According to hybrid DFT (HSE06), the complex formed by an interstitial hydrogen atom and a phosphorus-for-silicon substitution in β-Si₃N₄ (M_tot = 0 μ_B at q = +2, M_tot = 1 μ_B at q = +1, metastable state at q = +2) (remark: a lower electronic state was found; it has rearranged away from the named sites; one charge is never the lowest (negative U); the pair isn't bound at some charges; such values missed their lab check) has a Franck–Condon shift d_FC in charge state +2, from the geometry of charge state +1 of 4.44 eV.
At the HSE06 on r²SCAN geometries level, an In atom (neighbours O at 2.11, 2.14, 2.16, 2.20 and 2.27 Å; nearest metal In at 3.22 Å; 4.95 Å from the defect) at an O vacancy (charge +1; the missing O was bonded to 1 In, 1 Ga and 2 Zn; nearest metals Ga at 1.9 Å, Zn at 2.2 Å, Zn at 2.3 Å, In at 2.4 Å and Zn at 3.3 Å) in amorphous InGaZnO4 (remark: not checked against measurements; a learned potential made the glass; it may ionize in a larger cell; this method's Ga and In couplings were 30 to 70% too small in two measured radicals; the isotropic part lacks core polarization; this form is never the stable one in HSE06) shows an A_iso(¹¹⁵In) of 182 MHz, a ¹¹⁵In HFCC (smallest-magnitude principal component) of 179 MHz, an A_mid(¹¹⁵In) (hyperfine principal value of intermediate magnitude) of 179 MHz and a ¹¹⁵In hyperfine coupling tensor principal component (largest in magnitude) of 188 MHz.
According to B3LYP-D4/C-PCM with 12 explicit outer waters, the [HfCl₃(OH)₂(H₂O)]⁻ anion in water (six-coordinate octahedral, total spin 0) has an average Hf–Cl bond length of 2.547 Å, an average Hf–OH bond length of 2.014 Å, a d_avg(Hf–OH₂) of 2.221 Å, a n_HB donated to outer-shell waters of 3 and a no. of H-bonds accepted from outer H₂O of 7.
According to harmonic transition-state theory on r²SCAN+rVV10//rev-vdW-DF2, the decomposition of chemisorbed or physisorbed AlH₂F to surface-bound AlHF and H on Al/Ni-terminated NiAl(110) (remark: the same calculation in rev-vdW-DF2 missed its lab check on barriers) has a 200 °C forward rate constant, log10(k/s⁻¹) of 12.7, a 300 °C forward rate constant, log10(k/s⁻¹) of 12.8, a 400 °C forward rate constant, log10(k/s⁻¹) of 12.9, a log10 of the reverse rate constant in s⁻¹ at 300 °C, per site at unit coverages of 10.0 and a log10 of the reactive uptake coefficient per gas-surface collision at T = 300 °C of 0.0.
According to ωB97M-V//r²SCAN+rVV10, AlMe2Cl adsorbed on aminated monoclinic HfO2(001), with 3.8 bridging NH2 and 3.8 bridging OH per nm² (coverage 0.95 per nm², intact) (remark: not checked against measurements; counts from the monomer, though the vapour can be largely dimers; the surface is metastable, as it has a lower form) has an adsorption energy, defined as E(adsorbate/surface) − E(surface) − E(free adsorbate) of -2.17 eV.
At the DFT (r2SCAN) level, an O atom (bonded to 2 In and 2 Zn; 2.97 Å from the defect) at interstitial H (charge -1; as H on metal; nearest metals Zn at 1.6 Å, In at 1.9 Å, In at 2.9 Å, Zn at 3.1 Å and In at 3.5 Å) in amorphous In-Zn oxide (In:Zn = 5:1) (remark: such values missed their lab check; a learned potential made the glass; usually not the lowest form at this charge; the sign means little, as η is near 1) shows an oxygen-17 quadrupolar coupling C_Q of 1.86 MHz and a η_Q of 0.99.
According to r²SCAN+rVV10, the reaction O-H* + Si(nPr)Cl3 → O-Si(nPr)Cl2* + HCl (Si(nPr)Cl3 = trichloro(propyl)silane) on amorphous SiO2 with 4.1 OH per nm² (1.45 nm² cell) (remark: one patch of a glass that a learned potential made; the slab has a lower form) has a d_TS(H–Cl) of the bond formed in the reaction of 2.19 Å, a d_TS(Si–O) of the bond formed in the reaction of 1.95 Å, a d_TS(O–H) of the bond cleaved in the reaction of 0.97 Å, a d_TS(Si–Cl) of the bond cleaved in the reaction of 2.23 Å, a lower bound on the imaginary frequency along the reaction coordinate at the transition state of 30 cm-1 and a zero-point energy difference between the transition state and the separated reactants of 0.04 eV.
At the hybrid DFT (HSE06) level, a platinum-for-silicon substitution in zinc-blende Si₀.₅Ge₀.₅ (atomically ordered alloy, global-minimum geometry for each charge state q) (remark: not checked against measurements) shows a P_min (q = +1, E_F at VBM), lowest principal value of the elastic dipole tensor P_ij (P > 0 for expansion) of -2.4 eV, an intermediate principal component of the defect elastic dipole in charge state +1, Fermi energy at the valence-band maximum, positive for a defect that expands the host of -1.6 eV and a largest principal elastic dipole component, q = +1, Fermi level referenced to and set at the VBM (positive sign for lattice dilation) of 6.2 eV.
According to DFT (r2SCAN), an O atom (bonded to 3 Ga; 3.10 Å from the defect) at interstitial H (charge +1; as a hydroxyl; nearest metals Ga at 2.5 Å, Ga at 2.6 Å, In at 2.7 Å, Ga at 2.7 Å and In at 2.9 Å) in indium gallium oxide (amorphous, 1 In per 2 Ga) (remark: such values missed their lab check; a learned potential made the glass; includes a lasting rearrangement of the glass) has an oxygen-17 quadrupolar coupling C_Q of 5.77 MHz and a η_Q of 0.56.
According to transition-state theory on RPBE with PBEsol's prefactor, a single Rh adatom at a B-type step on Rh(111) with 50% Ti in the edge row, at every other site (remark: the same calculation in r2SCAN+rVV10 missed its lab check on barriers; the adatom is metastable, as it's lower once it enters or rearranges the surface; the added element's arrangement is assumed) has a rate constant k(25 °C) per path for hops along the step's lower edge of 590 s⁻¹, a rate constant k(100 °C) per path for hops along the step's lower edge of 46000 s⁻¹, a rate constant k(250 °C) per path for hops along the step's lower edge of 6.4e+06 s⁻¹ and a rate constant k(400 °C) per path for hops along the step's lower edge of 1e+08 s⁻¹.
At the ωB97M-V//ωB97X-D3(BJ) level, the gas-phase dissociative ionization e⁻ + 4-MeC6H4NH2 → C7H8N⁺ (SMILES Cc1ccc([NH])cc1) + H + 2 e⁻ (parent molecule: 4-methylaniline) shows a thermodynamic energy threshold E_thr at 0 K of 11.38 eV.
According to PBEsol on r²SCAN geometries, Ag_Ta in a-Cu₅₀Ta₅₀ (averaged over sites) (remark: the same calculation in r2SCAN missed its lab check; a learned potential made the glass; only 2 sites gave a value; sites were chosen for an easy hop of the host's atom) has a vacancy-assisted diffusion activation energy measured from the Ta self-diffusion value (difference of migration barriers, less the binding to the vacancy) of -0.21 eV.
According to DFT (LDA), antipolar orthorhombic (Pbca) HfO2 with Ti on 12.5% of the cation sites (stress-free, one quasi-random Hf28Ti4O64 cell) (remark: not checked against measurements) has an energy relative to the polar orthorhombic Pca2_1 phase of -15.6 meV per formula unit.
According to a collision-limit estimate on ωB97M(2)//PBE0-D3(BJ), the gas-phase reaction AlMe2(Me-amd) → AlMe(Me-amd) + Me (Me-amd: N,N'-dimethylacetamidinato) (remark: not checked against measurements) has a log₁₀ of the upper-bound high-pressure-limit rate coefficient in s⁻¹ at 200 °C of -21.5, a log₁₀ of the upper-bound high-pressure-limit rate coefficient in s⁻¹ at 300 °C of -14.5 and a log₁₀ of the upper-bound high-pressure-limit rate coefficient in s⁻¹ at 400 °C of -9.6.
At the DFT (r2SCAN) level, CoSi₂ (Fm3̄m) (CaF2-type, (111) biaxial tension, equal in-plane strains, zero out-of-plane normal stress) (remark: past the first instability in r2SCAN) shows a frequency of the softest non-translational phonon mode in a small supercell under 6% biaxial strain (negative values denote imaginary modes) of -1.38 THz, a frequency of the softest non-translational phonon mode in a small supercell under 10% biaxial strain (negative values denote imaginary modes) of -2.76 THz and a frequency of the softest non-translational phonon mode in a small supercell under 16% biaxial strain (negative values denote imaginary modes) of -3.84 THz.
According to DFT (r2SCAN), a Ga atom (bonded to 4 O at 1.83 to 1.90 Å) (the highest in coupling of 3 such) in amorphous Ga-Zn oxide (Ga:Zn = 2:1) (defect-free, quenched sample 1) (remark: such values missed their lab check; a learned potential made the glass) has a ⁷¹Ga C_Q of 9.6 MHz and a η_Q of 0.70.